* O adatom on Pt(100): r2SCAN+rVV10 (remark: not checked against measurements) Ead, free-atom reference (negative for exothermic adsorption) -4.268 eV
* single Sn atom adsorbed on Ru(0001) with a monolayer of H in the fcc hollow sites: r2SCAN+rVV10 (remark: this method missed its lab check on metal adatoms) Ead, free-atom reference (negative for exothermic adsorption) -3.593 eV